Compound; Case; Functional; Remark; Binding energy Eb of the zirconium 3d5/2 level with respect to the vacuum level of the surface without adsorbates (calibrated to one measured line) [eV]
hydroxylated monoclinic ZrO2(-111) surface (4.5 bridging OH/nm²); "surface Zr atom (bonded to 6 O, and to Cl of the adsorbate; 1.5 Å below the adsorbate-free surface's top heavy atom; one of 2 alike) beside reacted PCl3 (split into ClP (on O) and 2 × Cl (on Zr)), 0.75 nm⁻² coverage"; r2SCAN ΔSCF on r2SCAN+rVV10 geometries; "its lab check passed, but had no case like this; its calibration, in a metal, may not carry over; other products may be lower; less sure for a transition metal in a compound"; 186.27